Computed values

Task: estimate the optB88-vdW//rev-vdW-DF2 result for HI on Ru(0001) with 2.0 preadsorbed CH₂CHCHCH₂ per nm² (1.02 nm² cell) (remark: the same calculation in rev-vdW-DF2 missed its lab check on clean surfaces; an adsorbed state may be short-lived).
Answer: change in adsorption energy from the clean surface (positive if weaker) 0.07 eV

Task: estimate the optB88-vdW//rev-vdW-DF2 result for CH2CH2I adsorbed on Mo(110) precovered with 10.7 CO per nm² (1.12 nm² cell) (remark: the same calculation in rev-vdW-DF2 missed its lab check on clean surfaces; an adsorbed state may be short-lived).
Answer: change in adsorption energy from the clean surface (positive if weaker) 1.50 eV

Q: What does optB88-vdW//rev-vdW-DF2 give for AlH3(N(CH3)3) adsorbed on Ir(111) precovered with 2.5 Me-amd per nm² (1.61 nm² cell, Me-amd: N,N'-dimethylacetamidinate) (remark: the same calculation in rev-vdW-DF2 missed its lab check on clean surfaces; it may split as it lands; the clean surface's cell may differ in width)?
A: The change in adsorption energy from the clean surface (positive if weaker) is 0.94 eV.

Task: estimate the optB88-vdW//rev-vdW-DF2 result for atomic H on Cp-precovered Rh(211) (1.7 Cp/nm²) (1.78 nm² cell) (remark: the same calculation in rev-vdW-DF2 missed its lab check on clean surfaces; the search may have missed a lower arrangement of the layer; the clean surface's cell may differ in width).
Answer: change in adsorption energy from the clean surface (positive if weaker) -0.03 eV

Q: What does RPBE//rev-vdW-DF2 give for SiH3Cl adsorbed on Ni-terminated δ-Ni2Si(100) (axes b < a < c) precovered with 5.7 Cl per nm² (1.05 nm² cell) (remark: the same calculation in rev-vdW-DF2 missed its lab check on clean surfaces; the layer rearranges into a higher form than its reference, and a lower one may exist; it may split as it lands)?
A: The change in adsorption energy from the clean surface (positive if weaker) is 0.61 eV.

Task: estimate the RPBE//rev-vdW-DF2 result for Al(C2H5)3 adsorbed on Al-terminated RuAl(100) precovered with 1.9 dmbd per nm² (1.61 nm² cell, dmbd: 2,3-dimethylbutadiene) (remark: the same calculation in rev-vdW-DF2 missed its lab check on clean surfaces; the clean surface's cell may differ in width).
Answer: change in adsorption energy from the clean surface (positive if weaker) 1.58 eV

Q: What does RPBE//rev-vdW-DF2 give for C2 adsorbed on (110)-oriented, Al/Co-terminated CoAl after prior adsorption of 6.6 AlCl per nm² (0.91 nm² cell) (remark: the same calculation in rev-vdW-DF2 missed its lab check on clean surfaces; the program warned about an electronic state)?
A: The change in adsorption energy from the clean surface (positive if weaker) is 0.32 eV.

Task: estimate the RPBE//rev-vdW-DF2 result for SiH₃N(CH₃)₂ adsorbed on the Si-terminated NbSi₂(10-12) surface pre-covered by 16.3 F nm⁻² (1.53 nm² cell) (remark: the same calculation in rev-vdW-DF2 missed its lab check on clean surfaces; the surface itself rearranges; it may split as it lands; an adsorbed state may be short-lived; the layer has a lower arrangement that the search missed; may include a further rebuilding of the surface; it binds differently on the clean surface).
Answer: change in adsorption energy from the clean surface (positive if weaker) 0.63 eV

Task: estimate the optB88-vdW//rev-vdW-DF2 result for MoO₂Br₂/Mo₃Si(110) (Si-terminated, Si precoverage 17.7 nm⁻²) (1.35 nm² cell) (remark: the same calculation in rev-vdW-DF2 missed its lab check on clean surfaces; the surface itself rearranges; an adsorbed state may be short-lived; it may split as it lands; the search may have missed a lower arrangement of the layer).
Answer: change in adsorption energy from the clean surface (positive if weaker) 1.03 eV

Q: What does optB88-vdW//rev-vdW-DF2 give for SiH₃N(CH₃)₂ adsorbed on (111)-oriented, Ni/Si-terminated NiSi after prior adsorption of 8.6 CO per nm² (1.16 nm² cell) (remark: the same calculation in rev-vdW-DF2 missed its lab check on clean surfaces; the surface itself rearranges; an adsorbed state may be short-lived; it may split as it lands; it binds differently on the clean surface)?
A: The change in adsorption energy from the clean surface (positive if weaker) is 0.60 eV.

Q: What does optB88-vdW//rev-vdW-DF2 give for Rh(cyclo[CCHCHCHCH]) adsorbed on Al/Rh-terminated RhAl(110) precovered with 3.0 Cl per nm² (1.01 nm² cell) (remark: the same calculation in rev-vdW-DF2 missed its lab check on clean surfaces; it binds differently on the clean surface)?
A: The change in adsorption energy from the clean surface (positive if weaker) is -0.30 eV.

Q: What does RPBE//rev-vdW-DF2 give for Al(C2H5)3 adsorbed on Al-terminated γ-TiAl(110) precovered with 3.7 N(CH3)2 per nm² (1.37 nm² cell) (remark: the same calculation in rev-vdW-DF2 missed its lab check on clean surfaces; it may split as it lands; an adsorbed state may be short-lived; it binds differently on the clean surface)?
A: The change in adsorption energy from the clean surface (positive if weaker) is 0.29 eV.

Task: estimate the optB88-vdW//rev-vdW-DF2 result for SiH₂I₂ adsorbed on (100)-oriented, Co/Si-terminated CoSi after prior adsorption of 4.3 PF₃ per nm² (1.17 nm² cell) (remark: the same calculation in rev-vdW-DF2 missed its lab check on clean surfaces; an adsorbate has partly split; an adsorbed state may be short-lived; it may split as it lands; it binds differently on the clean surface).
Answer: change in adsorption energy from the clean surface (positive if weaker) 1.33 eV

Q: What does optB88-vdW//rev-vdW-DF2 give for Ti(C6H6)2 adsorbed on Si-terminated C54-TiSi2(111) precovered with 1.7 C6H6 per nm² (1.82 nm² cell) (remark: the same calculation in rev-vdW-DF2 missed its lab check on clean surfaces; it binds differently on the clean surface)?
A: The change in adsorption energy from the clean surface (positive if weaker) is -0.32 eV.

Q: What does optB88-vdW//rev-vdW-DF2 give for Ni(CO)₄ adsorbed on the Si-terminated NiSi₂(111) surface pre-covered by 15.6 Ni nm⁻² (1.15 nm² cell) (remark: the same calculation in rev-vdW-DF2 missed its lab check on clean surfaces; an adsorbed state may be short-lived; it may split as it lands; it binds differently on the clean surface)?
A: The change in adsorption energy from the clean surface (positive if weaker) is -0.64 eV.

Q: What does optB88-vdW//rev-vdW-DF2 give for SiH3Cl adsorbed on Ru/Si-terminated CsCl-type RuSi(110) precovered with 3.1 PF3 per nm² (0.97 nm² cell) (remark: the same calculation in rev-vdW-DF2 missed its lab check on clean surfaces; it may split as it lands; an adsorbed state may be short-lived)?
A: The change in adsorption energy from the clean surface (positive if weaker) is 0.31 eV.